First-principles data

Formula & Space group & System & Functional & Remark & Enthalpy of dissolution per solute atom at saturation [eV] & Solute-induced volume change [Å³ per solute atom] \\
\hline
SrCo$_2$Al$_9$ & P6/mmm & dilute Bi impurity & DFT-r2SCAN & it replaces Al & 1.48 & 10.1 \\